DFT results

With DFT-PBEsol, we obtain for perovskite SrTiO3 with 1 Ba for Sr in 4 formula units ((111) film at +2% biaxial strain, space group Pm) (remark: not checked against measurements; for one orientation of the dopants) a lowest optical phonon frequency at q = 0 (20-atom cell, no non-analytic correction) of 30 cm-1 and a maximum optical phonon frequency at Γ (20-atom cell, LO–TO splitting neglected) of 793 cm-1.
With DFT-PBEsol, we obtain for TiO₂ with a rutile-type crystal structure ((110) thin film, -2% in-plane biaxial strain, Imma symmetry) (remark: not checked against measurements) a lowest optical phonon frequency at q = 0 (24-atom cell, no non-analytic correction) of 46 cm-1 and a maximum optical phonon frequency at Γ (24-atom cell, LO–TO splitting neglected) of 835 cm-1.
Calculations on TiO₂ (anatase, 8 f.u.) with 1 of the Ti sites occupied by Sr and 1 of the O sites vacant (most stable configuration found, fully relaxed cell, P1 symmetry) with DFT-PBEsol (remark: not checked against measurements; the anatase cell is probably only metastable; the anatase cell is partly reconstructed) yield a lowest optical phonon frequency at q = 0 (23-atom cell, no non-analytic correction) of 68 cm-1 and a maximum optical phonon frequency at Γ (23-atom cell, LO–TO splitting neglected) of 892 cm-1.
With DFT-PBEsol, we obtain for Be-doped rock-salt MgO (4 Be replacing Mg in 16 formula units) (one SQS realization, (111) film biaxially strained by -2%, symmetry P1) (remark: not checked against measurements; for one orientation of the dopants) a lowest optical phonon frequency at q = 0 (32-atom cell, no non-analytic correction) of 142 cm-1 and a maximum optical phonon frequency at Γ (32-atom cell, LO–TO splitting neglected) of 996 cm-1.
With DFT-PBEsol, we obtain for anatase TiO2 with 1 Mg for Ti and 2 Ta for Ti in 8 formula units (lowest arrangement found, stress-free, space group Cm) (remark: not checked against measurements) a lowest optical phonon frequency at q = 0 (24-atom cell, no non-analytic correction) of 44 cm-1 and a maximum optical phonon frequency at Γ (24-atom cell, LO–TO splitting neglected) of 877 cm-1.
With DFT-PBEsol, we obtain for perovskite-phase CaTiO₃ ((001) film clamped to the lattice of SrRuO3, space group Pmn21) (remark: not checked against measurements) a lowest optical phonon frequency at q = 0 (20-atom cell, no non-analytic correction) of 117 cm-1 and a maximum optical phonon frequency at Γ (20-atom cell, LO–TO splitting neglected) of 788 cm-1.
Calculations on Sc-doped anatase TiO₂ with 1 Sc on the Ti sublattice and 1 H at interstitial sites per 16 f.u. (lowest-energy configuration found, zero stress, space group Pm) with DFT-PBEsol (remark: not checked against measurements) yield a lowest optical phonon frequency at q = 0 (49-atom cell, no non-analytic correction) of 63 cm-1 and a maximum optical phonon frequency at Γ (49-atom cell, LO–TO splitting neglected) of 3394 cm-1.
Calculations on perovskite-phase SrHfO₃ (Pnma phase, (001) film biaxially strained by 0%) with DFT-PBEsol (remark: not checked against measurements) yield a lowest optical phonon frequency at q = 0 (20-atom cell, no non-analytic correction) of 85 cm-1 and a maximum optical phonon frequency at Γ (20-atom cell, LO–TO splitting neglected) of 809 cm-1.
Calculations on a perovskite cell of 4 SrTiO₃ units with co-substitution of 1 Ti by Y and 1 O by F (most stable configuration found, fully relaxed cell, P1 symmetry) with DFT-PBEsol (remark: not checked against measurements) yield a lowest optical phonon frequency at q = 0 (20-atom cell, no non-analytic correction) of 64 cm-1 and a maximum optical phonon frequency at Γ (20-atom cell, LO–TO splitting neglected) of 786 cm-1.
With DFT-PBEsol, we obtain for Be-doped rock-salt MgO (2 Be replacing Mg in 16 formula units) (one SQS realization, (111) film biaxially strained by -1%, symmetry P1) (remark: not checked against measurements) a lowest optical phonon frequency at q = 0 (32-atom cell, no non-analytic correction) of 200 cm-1 and a maximum optical phonon frequency at Γ (32-atom cell, LO–TO splitting neglected) of 829 cm-1.
Calculations on TiO₂ with a rutile-type crystal structure ((100) film clamped to the lattice of RhO2, space group Pnn2) with DFT-PBEsol (remark: not checked against measurements) yield a lowest optical phonon frequency at q = 0 (24-atom cell, no non-analytic correction) of 71 cm-1 and a maximum optical phonon frequency at Γ (24-atom cell, LO–TO splitting neglected) of 819 cm-1.
Calculations on a rutile TiO₂ supercell (8 formula units) containing 1 oxygen vacancy and 2 La substituting for Ti (lowest-energy config. found, (110) film, ε_biaxial = 0%, SG P1) with DFT-PBEsol (remark: not checked against measurements; the rutile cell is partly reconstructed; for one orientation of the dopants) yield a lowest optical phonon frequency at q = 0 (23-atom cell, no non-analytic correction) of 86 cm-1 and a maximum optical phonon frequency at Γ (23-atom cell, LO–TO splitting neglected) of 837 cm-1.
With DFT-PBEsol, we obtain for perovskite-phase CaHfO₃ (Pnma phase, (110) film biaxially strained by -2%) (remark: not checked against measurements) a lowest optical phonon frequency at q = 0 (20-atom cell, no non-analytic correction) of 82 cm-1 and a maximum optical phonon frequency at Γ (20-atom cell, LO–TO splitting neglected) of 803 cm-1.
Calculations on perovskite SrTiO3 with 1 Hf for Ti in 4 formula units ((111) film clamped to the lattice of SrRuO3, space group P1) with DFT-PBEsol (remark: not checked against measurements; for one orientation of the dopants) yield a lowest optical phonon frequency at q = 0 (20-atom cell, no non-analytic correction) of 44 cm-1 and a maximum optical phonon frequency at Γ (20-atom cell, LO–TO splitting neglected) of 842 cm-1.
Calculations on rutile TiO2 ((100) film clamped to the lattice of SnO2, space group Pnn2) with DFT-PBEsol (remark: not checked against measurements) yield a lowest optical phonon frequency at q = 0 (24-atom cell, no non-analytic correction) of 52 cm-1 and a maximum optical phonon frequency at Γ (24-atom cell, LO–TO splitting neglected) of 838 cm-1.
Calculations on a perovskite cell of 4 SrTiO₃ units with co-substitution of 1 Sr by La and 1 Ti by Al (most stable configuration found, fully relaxed cell, P1 symmetry) with DFT-PBEsol (remark: not checked against measurements) yield a lowest optical phonon frequency at q = 0 (20-atom cell, no non-analytic correction) of 45 cm-1 and a maximum optical phonon frequency at Γ (20-atom cell, LO–TO splitting neglected) of 809 cm-1.